{"compound": "low-density amorphous InGaZnO4 (4.75 g/cm³)", "system": "Ga atom (bonded to 4 O and 1 H; to 5 O without the defect; 2.16 Å from the defect) at an O vacancy holding one H (charge -1; as H on metal; the missing O was bonded to 1 In, 2 Ga and 1 Zn; nearest metals Ga at 1.9 Å, Ga at 2.2 Å, In at 2.3 Å, Ga at 2.9 Å and Zn at 3.0 Å)", "method": "r²SCAN", "remark": "not checked against measurements; a learned potential made the glass; metals trap two of the electrons, and in HSE06 such forms are almost never as stable as charge +1; without the cell's charged background, about 0.2 eV higher per unit of positive charge; with the core hole its sign may differ", "initial-state Ga 1s core-level binding energy shift relative to the Ga average in the defect-free film [eV]": -0.23, "Ga 1s binding energy shift in the initial-state approximation, relative to the same atom without the defect [eV]": 0.09}